First-principles data

[HSE06 hybrid DFT] HfO2 (Pca21), Zr on Hf's site next to interstitial O, charge +1, spin 1/2, about C1 symmetry, nucleus: O with 3 Hf at 2.12 to 2.21 Å and 1 Zr at 2.30 Å, 2.55 Å from the atom with the most spin (remark: this charge is never the stable one; the electron may be partly the host's own): isotropic hyperfine parameter a for ¹⁷O = -3.77 MHz, electron–nuclear dipolar coupling constant T for ¹⁷O (A∥ = A_iso + 2T) = -2.82 MHz, eQV_zz/h at the ¹⁷O nucleus = -1.22 MHz, quadrupolar asymmetry parameter η_Q = 0.52, net unpaired spin inside the atomic Voronoi polyhedron = 0.014 electrons, atomic s spin population ρ_s (PAW sphere) = 0.001 electrons